[r2SCAN+rVV10] amorphous In2O3, reaction In-O + HF → In-F + H-O of one molecule with one In-O bond, at one 2.3 Å bond picked as typical, with the attacked In bonded to 7 O, and the leaving O to 4 In at angles of 99°, 107° and 121° to the bond, before the molecule comes (remark: a learned potential made the glass): Bader charge on In at the site of attack = 1.96 e, q_Bader(leaving O) = -1.28 e